Calculations on an isolated pair of neutral Sb and Hg atoms (lowest electronic state found, positive if the Hg end is positive) with scalar-relativistic r2SCAN yield a dipole moment (0.4 Å apart) of -0.48 D, a dipole moment (0.45 Å apart) of -0.70 D, a dipole moment (0.5 Å apart) of -0.75 D, a dipole moment (0.6 Å apart) of -0.17 D, a dipole moment (0.7 Å apart) of -1.37 D and a dipole moment (0.8 Å apart) of 0.59 D. With ωB97X-D3(BJ), we obtain for gaseous Rh(C2H5)ClI(PF3)2 a dipole moment of 5.22 D. Calculations on gaseous Sb(OEt) (name: ethoxoantimony) with ωB97M-V without VV10//ωB97X-D3(BJ) yield a dipole moment of 1.21 D. Calculations on gaseous Zr(SH)3 (name: tris(sulfanyl)zirconium) with ωB97M-V without VV10//ωB97X-D3(BJ) yield a dipole moment of 0.96 D. Calculations on a neutral In atom interacting with a neutral W atom in vacuum (lowest state found, positive when the dipole vector (− to +) points toward W) with scalar-relativistic r2SCAN yield a dipole moment (1.5 Å apart) of 2.79 D, a dipole moment (1.6 Å apart) of 2.39 D, a dipole moment (1.8 Å apart) of 1.54 D, a dipole moment (2 Å apart) of 0.99 D, a dipole moment (2.2 Å apart) of 1.08 D and a dipole moment (2.4 Å apart) of 0.35 D. Calculations on gaseous SnMe2F2 with PBE0-D3(BJ) yield a dipole moment of 4.33 D, a HOMO energy of -8.74 eV, a calculated HOMO-LUMO gap of 7.82 eV, a zero-point energy of 199.6 kJ/mol, a standard entropy at 298 K of 381 J/(mol K) and a harmonic wavenumber of the strongest infrared band of 611 cm-1. Calculations on an isolated pair of neutral Ga and In atoms (lowest electronic state found, positive if the In end is positive) with scalar-relativistic r2SCAN yield a dipole moment (1.3 Å apart) of -0.05 D, a dipole moment (1.4 Å apart) of 0.04 D, a dipole moment (1.5 Å apart) of 0.11 D, a dipole moment (1.6 Å apart) of 0.17 D, a dipole moment (1.8 Å apart) of 0.28 D and a dipole moment (2 Å apart) of 0.36 D. With PBE0-D3(BJ), we obtain for gaseous [FeCl2]2 (remark: a ground state's spin is unsure) a dipole moment of 0.04 D, a HOMO energy of -8.15 eV, a calculated HOMO-LUMO gap of 4.96 eV, a zero-point energy of 14.7 kJ/mol, a standard entropy at 298 K of 416 J/(mol K) and a harmonic wavenumber of the strongest infrared band of 440 cm-1. Calculations on gaseous Hf(OB(OSiH3)2)(CH3O)2Cp with ωB97X-D3(BJ) yield a dipole moment of 3.90 D. With ωB97M-V without VV10//ωB97X-D3(BJ), we obtain for gaseous SiMe2(NH2) (name: amidodimethylsilicon) a dipole moment of 0.73 D. With PBE0-D3(BJ), we obtain for gaseous PCl2(OH) a dipole moment of 1.17 D, a HOMO energy of -8.23 eV, a calculated HOMO-LUMO gap of 7.10 eV, a zero-point energy of 46.8 kJ/mol, a standard entropy at 298 K of 314 J/(mol K) and a harmonic wavenumber of the strongest infrared band of 493 cm-1. Calculations on gaseous NbMe5 with PBE0-D3(BJ) yield a dipole moment of 1.15 D, a HOMO energy of -7.17 eV, a calculated HOMO-LUMO gap of 5.36 eV, a zero-point energy of 459.0 kJ/mol, a standard entropy at 298 K of 450 J/(mol K) and a harmonic wavenumber of the strongest infrared band of 3098 cm-1. Calculations on gaseous Co(allyl)(CO) (name: (allyl)(carbonyl)cobalt) with ωB97M-V without VV10//ωB97X-D3(BJ) yield a dipole moment of 0.43 D. Calculations on gaseous Mo(C6H9)(C5H5)(CO)2 (C6H9 has SMILES C1=CCCC[CH-]1) (from the crystal with space group P21/c, 4 formula units per primitive cell, hypothetical packing copied from the Cr analogue) with rev-vdW-DF2 yield a dipole moment of 4.37 D and a mean Mo-C bond length of 2.267 Å. Calculations on gaseous SnCl2(NCMe) (NCMe: acetonitrile) with PBE0-D3(BJ) yield a dipole moment of 3.56 D, a HOMO energy of -7.40 eV, a calculated HOMO-LUMO gap of 5.46 eV, a zero-point energy of 126.6 kJ/mol, a standard entropy at 298 K of 423 J/(mol K) and a harmonic wavenumber of the strongest infrared band of 305 cm-1. With scalar-relativistic r2SCAN, we obtain for an isolated pair of neutral Sn and Pb atoms (lowest electronic state found, positive if the Pb end is positive) a dipole moment (0.4 Å apart) of -2.10 D, a dipole moment (0.45 Å apart) of 0.52 D, a dipole moment (0.5 Å apart) of 3.01 D, a dipole moment (0.6 Å apart) of 0.44 D, a dipole moment (0.7 Å apart) of -0.13 D and a dipole moment (0.8 Å apart) of 0.71 D. Calculations on gaseous NbCl4(OH) with PBE0-D3(BJ) yield a dipole moment of 1.42 D, a HOMO energy of -9.04 eV, a calculated HOMO-LUMO gap of 4.93 eV, a zero-point energy of 49.1 kJ/mol, a standard entropy at 298 K of 406 J/(mol K) and a harmonic wavenumber of the strongest infrared band of 614 cm-1. With PBE0-D3(BJ), we obtain for gaseous [B(nPr)3]2 a dipole moment of 0.00 D, a HOMO energy of -7.88 eV, a calculated HOMO-LUMO gap of 7.60 eV, a zero-point energy of 1498.3 kJ/mol, a standard entropy at 298 K of 786 J/(mol K) and a harmonic wavenumber of the strongest infrared band of 3111 cm-1. Calculations on gaseous [GaH2Et]2 with PBE0-D3(BJ) yield a dipole moment of 0.00 D, a HOMO energy of -7.54 eV, a calculated HOMO-LUMO gap of 6.97 eV, a zero-point energy of 419.1 kJ/mol, a standard entropy at 298 K of 433 J/(mol K) and a harmonic wavenumber of the strongest infrared band of 1307 cm-1. With scalar-relativistic r2SCAN, we obtain for a neutral Cl atom interacting with a neutral As atom in vacuum (lowest state found, positive when the dipole vector (− to +) points toward As) a dipole moment (0.5 Å apart) of -2.56 D, a dipole moment (0.6 Å apart) of -1.47 D, a dipole moment (0.7 Å apart) of -1.56 D, a dipole moment (0.8 Å apart) of -1.57 D, a dipole moment (0.9 Å apart) of -1.72 D and a dipole moment (1 Å apart) of -1.95 D. With PBE0-D3(BJ), we obtain for gaseous As(OtBu)3 a dipole moment of 1.51 D, a HOMO energy of -6.95 eV, a calculated HOMO-LUMO gap of 6.73 eV, a zero-point energy of 992.7 kJ/mol, a standard entropy at 298 K of 623 J/(mol K) and a harmonic wavenumber of the strongest infrared band of 1210 cm-1. Calculations on a neutral Ni atom interacting with a neutral I atom in vacuum (lowest state found, positive when the dipole vector (− to +) points toward I) with scalar-relativistic r2SCAN yield a dipole moment (1.3 Å apart) of -0.94 D, a dipole moment (1.4 Å apart) of -1.39 D, a dipole moment (1.5 Å apart) of -1.68 D, a dipole moment (1.6 Å apart) of -1.90 D, a dipole moment (1.8 Å apart) of -2.33 D and a dipole moment (2 Å apart) of -2.82 D. With ωB97M-V without VV10//ωB97X-D3(BJ), we obtain for gaseous ZrCpF2 (name: (cyclopentadienyl)difluorozirconium) a dipole moment of 2.66 D. With PBE0-D3(BJ), we obtain for gaseous Zr(MeCp)I3 a dipole moment of 4.48 D, a HOMO energy of -7.20 eV, a calculated HOMO-LUMO gap of 4.70 eV, a zero-point energy of 301.1 kJ/mol, a standard entropy at 298 K of 503 J/(mol K) and a harmonic wavenumber of the strongest infrared band of 839 cm-1. With scalar-relativistic r2SCAN, we obtain for an isolated pair of neutral Cr and Hg atoms (lowest electronic state found, positive if the Hg end is positive) a dipole moment (2.2 Å apart) of -0.18 D, a dipole moment (2.4 Å apart) of -0.22 D and a dipole moment (2.6 Å apart) of -0.23 D. With scalar-relativistic r2SCAN, we obtain for a neutral F atom interacting with a neutral Co atom in vacuum (lowest state found, positive when the dipole vector (− to +) points toward Co) a dipole moment (1.5 Å apart) of 2.75 D. With ωB97X-D3(BJ), we obtain for gaseous Rh(SiClF2)(CO)2 a dipole moment of 4.35 D. With PBE0-D3(BJ), we obtain for gaseous [ZnMe(OiPr)]2 a dipole moment of 0.22 D, a HOMO energy of -7.06 eV, a calculated HOMO-LUMO gap of 6.65 eV, a zero-point energy of 703.1 kJ/mol, a standard entropy at 298 K of 608 J/(mol K) and a harmonic wavenumber of the strongest infrared band of 1170 cm-1. Calculations on gaseous [Hf(NMe2)4]2 with PBE0-D3(BJ) yield a dipole moment of 1.18 D, a HOMO energy of -5.37 eV, a calculated HOMO-LUMO gap of 4.97 eV, a zero-point energy of 1720.8 kJ/mol, a standard entropy at 298 K of 980 J/(mol K) and a harmonic wavenumber of the strongest infrared band of 2956 cm-1. Calculations on gaseous IrCl3(OH) (name: trichloro(hydroxo)iridium) with ωB97M-V without VV10//ωB97X-D3(BJ) yield a dipole moment of 1.13 D. With ωB97X-D3(BJ), we obtain for gaseous V(CH3O)(OH)Cl3 a dipole moment of 2.40 D. Calculations on gaseous HfF3 (name: hafnium trifluoride) with ωB97M-V without VV10//ωB97X-D3(BJ) yield a dipole moment of 0.00 D.